Computed values

Within LC-ωPBE-D3(BJ)/SMD//B3LYP-D4, acid-mediated hydrolysis of the silicon–bromine bond by aqueous H₃O⁺ on a halogen-etched silicon surface modeled as a SiH(SiH₃)₂–Br cluster (3 further explicit waters, etchant at 1 mol/L, associative path) (remark: this method missed its lab check; probably too high, as the hydronium must stay beside the bond) is found to have a G(reactant complex) − G(separated reactants) at 25 °C of 35.7 kJ/mol, a free energy of the adduct intermediate relative to the isolated reactants at 25 °C of 55.7 kJ/mol, a G(TS2) − G(separated reactants) for Si–Br bond breaking with H transfer at 25 °C of 59.2 kJ/mol and a Gibbs free energy change from the separated reactants to the product complex at 25 °C of 55.9 kJ/mol.
Within r²SCAN+rVV10, a 5-atom Au cluster on Ru(0001), with a quarter layer of O in hcp hollows (2×2) (unreacted with the surface) (remark: this method missed its lab check; a larger cell may hold a lower, longer shape; the slab's magnetism may be an artefact) is found to have an energy of the heaped or upright form less the flat-lying form of 0.32 eV.
Within transition-state theory on HSE06-D3(BJ)//r²SCAN+rVV10, the reaction RuO4 → RuO3* + O* (with further changes of bonds, opening one of the surface's Si-Si bonds, with one of its O inserted into a bond of the surface) on Si(100)-(2×1), with one H on each dimer atom (1.18 nm² cell, gas at 10 Pa) (remark: r2SCAN+rVV10 missed its lab check on sticking probabilities; a higher saddle may lie on the way; a lower, reacted state exists; a spin crossing wasn't calculated; a structure isn't fully relaxed; an unconfirmed saddle; other bonds change too; the path was followed in a higher electronic state; with estimated vibrations) is found to have a log10 kr (reverse reaction, kr in s⁻¹) at 250 °C of 10.4 and a log10 of the reactive sticking probability at 250 °C of 0.0.
Within HSE06 on r²SCAN+rVV10 geometries, polar orthorhombic HfO₂ (space group 29) with a cation-site Si fraction of 6.25% ((111) film at +1% biaxial strain, one quasi-random Hf30Si2O64 cell, lowest unconstrained path found for polarization reversal in 32 formula units) (remark: not checked against measurements; the path passes a structure below both polar states; the saddle is unconfirmed) is found to have an activation barrier for ferroelectric switching of 12.5 meV per formula unit.
Within HSE06 on r²SCAN geometries, Si3Ge (P-4m2) with In on 6.25% of the Ge sites (7.5×10²⁰ cm⁻³) (ordered alloy, periodic array of neutral dopants, at the undoped r2SCAN lattice, no spin-orbit coupling) (remark: not checked against measurements) is found to have a M_rms·V_cell for dopant scattering of holes (q = 0.57 Å⁻¹, states 0.32 eV from Ev) of 150 eV Å³.
Within r²SCAN+rVV10, a free-standing (001) film of 6 cation layers cut from brookite (Pbca) TiO2 (indexed on a 9.2 × 5.4 × 5.1 Å cell, at +2% biaxial strain, bare) (remark: not checked against measurements) is found to have a mean cation–O bond length for 2-coordinate O at the surface of 1.84 Å and an average Bader charge of 2-fold coordinated surface O of -1.13 e.
antipolar o-ZrO₂ (Pbca) with 6.25% Gd cation substitution compensated by 1.56% vacancies on the O sublattice (clamped to the polar phase's (111) plane at -1% biaxial strain, in its own lowest orientation, one quasi-random Zr30Gd2O63 cell) was studied in HSE06 on r²SCAN+rVV10 geometries (remark: not checked against measurements; 4f levels left out), where its calculated bandgap (counting any defect levels) equals 4.9 eV.
the polar Pca2₁ phase of ZrO₂ with 6.25 cat.% In and compensating vacancies on 1.56% of O sites ((001) film at +2% biaxial strain, one quasi-random Zr30In2O63 cell, single domain, axis 1 the long one and 3 along the polarization as counted from fluorite) was studied in LDA (remark: not checked against measurements), where its stiffness matrix element C44 equals 77 GPa, its stiffness matrix element C55 equals 71 GPa and its stiffness matrix element C66 equals 97 GPa.
an unsupported (110) thin film of fluorite-structured CeO₂ (Fm-3m) with 8 cation layers (with 2 H2O taken up on each face per 42 Å² cell) was studied in one-shot HSE06 on r²SCAN+rVV10 orbitals and geometries (remark: not checked against measurements; sensitive to the arrangement of H; the k-mesh can miss a band edge), where its ionization energy averaged over both surfaces equals 6.20 eV.
diffusion of the interstitial O in bulk Al3Sc was studied in r2SCAN (remark: this method missed its lab check), where its E_mig equals 0.59 eV.
A C atom (in CHO2; bonded to H and 2 O) of reacted HCOOH (split into CHO2 (on Zr) and H (on O)) on clean monoclinic ZrO₂(1̄11) surface (coverage 0.75 per nm²) was studied in HSE06 ΔSCF on r²SCAN+rVV10 geometries (remark: not checked against measurements; other products may be lower; less sure, as electrons probably drifted into a level that the hole pulls down), where its ΔBE(C 1s) vs. C bonded to H and 2 O in HCOOH(g) equals -1.64 eV.
An O atom (of a hydroxyl; neighbours In at 2.10 Å (which has 5 O), In at 2.10 Å (6 O); H at 0.990 Å; 0.99 Å from the defect) at interstitial H (charge +1; as a hydroxyl; nearest metals Ga at 2.5 Å, In at 2.7 Å, In at 2.7 Å, In at 2.8 Å and Zn at 3.1 Å) in amorphous InGaZnO4 of low density (5.53 g/cm³) was studied in r2SCAN (remark: not checked against measurements; a learned potential made the glass; without the cell's charged background, about 0.2 eV higher per unit of positive charge; with the core hole its sign may differ), where its O 1s XPS binding energy shift (initial-state approximation) referenced to the mean of all O sites in the defect-free film equals 0.33 eV and its change in the atom's initial-state O 1s binding energy on introducing the defect equals 0.37 eV.
gaseous SiCl3Br⁺ (doublet, cation of: bromotrichlorosilane) was studied in ωB97X-D3(BJ), where its minimum center–ligand bond length r(Si–Cl) equals 1.965 Å, its longest Si–Cl distance from the central atom to a ligand equals 2.040 Å, its Si–Br interatomic distance equals 2.285 Å, its smallest Br–Si–Cl valence angle equals 82 degrees, its largest Br–Si–Cl bond angle equals 111 degrees and its smallest angle between two Si–Cl bonds at the same Si atom equals 115 degrees.
An O atom (neighbours Ga at 1.87 Å (which has 4 O), Ga at 1.87 Å (5 O), Ga at 1.90 Å (5 O)) in non-crystalline In–Ga–Zn oxide with [In]:[Ga]:[Zn] = 2:2:1 (defect-free, quenched sample 2) was studied in r2SCAN (remark: not checked against measurements; a learned potential made the glass), where its O 1s XPS binding energy shift (initial-state approximation) referenced to the mean of all O sites in the defect-free film equals 0.60 eV.
The reaction SiH3* + H* → SiH2* + H2(g) (elimination from an adsorbed fragment; the group's H leaves with the other site's H) at neighbouring atoms of two dimers in one row (Ge-SiH3 and Ge-H) on otherwise hydrogen-covered germanium (001)-(2×1) surface (2.56 nm² cell) was studied in rev-vdW-DF2//r²SCAN+rVV10 (remark: not checked against measurements; may be too high, as the path was followed without spin), where its activation energy barrier (Ea) equals 2.11 eV.
the elementary step SiH₃SiH₂SiH₂* + * → SiH₂SiH₂* + SiH₃* on Si-terminated Mo₃Si(110) was studied in r²SCAN+rVV10//rev-vdW-DF2 (remark: not checked against measurements; an adsorbate has partly split), where its energy of reaction with all species adsorbed separately equals -1.26 eV.
a-Ta₃₀Al₄₅N₂₅ (melt-quenched, atoms at rest) was studied in r²SCAN + Kubo-Greenwood on PBEsol geometries (remark: this method missed its lab check on glasses; a learned potential made the glass), where its ρ_res equals 259 μΩ-cm.
The reaction Si-OH + HF → Si-F + H2O of one molecule with one Si-OH bond in non-crystalline SiO₂ with 1 mol of OH per 6 mol of Si (simulation cell Si₃₆O₇₅H₆) (at one 1.6 Å bond picked for a low product, with the attacked Si bonded to 4 O, and the leaving O to 1 H and 1 Si at an angle of 118° to the bond) was studied in r²SCAN+rVV10 (remark: the glass is a bond-switching model; the highest of 2 saddles), where its zero-point vibrational energy (ZPVE) correction to the saddle-point energy relative to the free molecule and the gas-free glass equals 0.03 eV.
the gas-phase reaction BHMe2 → BHMe + Me was studied in CCSD(T)//PBE0-D3(BJ) (remark: not checked against measurements), where its BDE_298 equals 432.5 kJ/mol.
Within rev-vdW-DF2//r²SCAN+rVV10, the reaction [C6H5N]H* + MoO2Br2 → [C6H5N]MoO2Br* + HBr at a full inhibitor layer of aniline (bound by aniline → C6H6N* + ½ H2; 2.6 per nm²) on clean Mo(110) surface (1.54 nm² cell) (remark: not checked against measurements) is found to have an apparent activation energy relative to the separated reactants of 0.60 eV, an activation barrier from the adsorbed state of 1.50 eV, a ΔE_rxn (separated reactants → adsorbed products) of -0.24 eV and a reaction energy to the fully separated products, referenced to the separated reactants of 0.15 eV.
A C atom (bonded to H, C and 2 Co, and to Ir of the surface) of intact adsorbed dicobalt hexacarbonyl tert-butylacetylene on Ir(111) surface with a 1/4 ML (2×2) oxygen overlayer in fcc hollow sites (coverage 0.98 per nm²) was studied in RPBE ΔSCF on r²SCAN+rVV10 geometries (remark: not checked against measurements; at best metastable, as a reacted form is lower), where its core-level C 1s binding-energy shift (relative to C bonded to H, C and 2 Co in gaseous CCTBA, after adding the adsorbate-free surface's work function) equals -0.25 eV.
Within HSE06 ΔSCF on r²SCAN geometries, N on O's site next to Si on In's site in bixbyite In2O3 in Ia-3 (charge 0, on the In site with 6 O at 2.13 to 2.23 Å, atom: N with 1 Si at 1.72 Å and 3 In at 2.20 to 2.22 Å, part of the defect) (remark: such values missed their lab check) is found to have a N 1s core-level shift with respect to N_O in the -1 charge state of 0.75 eV.
Within HSE06 (partly with r²SCAN force constants) + T-matrix and Boltzmann transport, As on Si's site in beta-Si3N4 in P63/m (charge -1, As relaxed off the site, like an interstitial beside a vacancy, no free-carrier scattering, averaged over directions) (remark: the same calculation in r2SCAN missed its lab check on dopants that give free carriers; the defect's scattering is probably a little low; may not be converged in the phonon mesh; this method makes the pure crystal's conductivity far too high) is found to have a κL at 300 K with 1 × 10¹⁷ defects/cm³ of 204 W/m·K, a κph (T = 300 K, n_def = 1 × 10¹⁸ cm⁻³) of 198 W/m·K, a κ_lat(300 K) at a defect concentration of 1×10¹⁹ cm⁻³ of 162 W/m·K, a κ_latt(300 K) at a defect concentration of 1×10²⁰ cm⁻³ of 81.9 W/m·K and a kL (300 K, defect conc. 1e21 cm⁻³) of 30.9 W/m·K.
gaseous HCOCl (name: formyl chloride) was studied in binary-encounter-Bethe (BEB) theory on Hartree-Fock orbitals with an ωB97M-V threshold (remark: not checked against measurements), where its electron-impact total ionization cross section (TICS) at 100 eV equals 6.10 Å², its electron-impact total ionization cross section (TICS) at 200 eV equals 5.01 Å², its electron-impact total ionization cross section (TICS) at 500 eV equals 3.02 Å² and its electron-impact total ionization cross section (TICS) at 1000 eV equals 1.85 Å².
a Si-O• centre near the interface of SiO₂ on Si(001), model 2 (3.4 Å into the amorphous SiO2 from interface 2, total charge 0, reaction: O-H → bare O + H in a nearby bond) was studied in HISS (remark: one path at one site in one model; an end point may not be fully relaxed; not checked against measurements), where its forward activation energy equals 3.89 eV.
rutile TiO2 with 1 Sn for Ti in 8 formula units ((110) film clamped to the lattice of SnO2, space group Cm, the ideal rutile cell's axes a ≤ b) was studied in r²SCAN+rVV10 (remark: not checked against measurements; the cell is polar, so this may be a frozen ferroelectric's response; undoped rutile TiO2 comes out much too soft; includes local shifts around the defects), where its ionic polarization calculated from formal charges equals 25.8 μC/cm2.
Within transition-state theory on r²SCAN+rVV10, dimethylbis(methylcyclopentadienyl)hafnium adsorbed on a full inhibitor layer of butanethiol (bound by BuSH + OH* → C4H9S* + H2O; 3.3 per nm²) on amorphous HfO2 with 6.7 OH per nm² (1.19 nm² cell, gas at 10 Pa) (remark: not checked against measurements; one patch of a glass that a learned potential made; with estimated vibrations) is found to have a log10 of the equilibrium fractional coverage by the intact molecule at 250 °C, ignoring reactions of -7.6.
Within r²SCAN+rVV10, the reaction In-O-H* + HfCl4 → In-O-HfCl3* + HCl (next cycle's ligand exchange; following O-H* + InMe3 → O-InMe2* + CH4 and then O-InMe2* + H2O → O-InMe(OH)* + CH4 and then O-InMe(OH)* + H2O → O-In(OH)2* + CH4; the grafted In is bonded to one O and one OH of the surface) on hydroxylated α-cristobalite SiO₂(101) with 4.9 single silanols per nm² (1.63 nm² cell) is found to have a TS distance between the H and Cl atoms that become bonded of 1.30 Å, a TS distance between the Hf and O atoms that become bonded of 1.94 Å, a TS bond length of the O–H bond that is cleaved of 2.10 Å, a TS bond length of the Hf–Cl bond that is cleaved of 2.89 Å and a lower bound on the imaginary mode frequency at the first-order saddle point of 110 cm^-1.
the gas-phase reaction MoOF4 + SiCl(OSiH3)3 → Mo(OSi(OSiH3)3)ClF4 (second reactant: a molecular model of a chloride; surface modeled: silica) was studied in transition-state theory with Eckart tunneling on PW6B95-D3(BJ)//ωB97X-D3(BJ) (remark: not checked against measurements), where its log10(k∞/cm³ molecule⁻¹ s⁻¹) at 100 °C equals -31.9, its log10(k∞/cm³ molecule⁻¹ s⁻¹) at 200 °C equals -28.7, its log10(k∞/cm³ molecule⁻¹ s⁻¹) at 300 °C equals -26.5 and its log10(k∞/cm³ molecule⁻¹ s⁻¹) at 400 °C equals -25.0.
Within r2SCAN, the 12 In atoms in non-crystalline In–Ga–Zn oxide with [In]:[Ga]:[Zn] = 1:1:4 (defect-free, quenched sample 4) (remark: such values missed their lab check, which had only other elements; a learned potential made the glass) is found to have a site-averaged absolute value of C_Q for ¹¹⁵In (all In sites) of 202 MHz, a ⟨abs(C_Q)⟩ of ¹¹⁵In over the 5 sites with 5 In–O bonds each of 224 MHz and a ⟨abs(C_Q)⟩ of ¹¹⁵In over the 7 sites with 6 In–O bonds each of 187 MHz.
Within ωB97X-D3(BJ), gaseous B(SiH3)3 (name: tris(silyl)borane) is found to have a Hirshfeld charge on B of -0.09 e and a Hirshfeld charge on each silyl ligand of 0.03 e.
Within TASK on r²SCAN geometries, heavily silicon-doped InAs (F-43m, 1.1×10²¹ dopant atoms/cm³ on 6.25% of the indium sites) (periodic array of neutral dopants, at the undoped r2SCAN+rVV10 lattice, no spin-orbit coupling) (remark: not checked against measurements; the sampled k-points may miss some valleys) is found to have a Fermi level position above the CBM of 1.369 eV.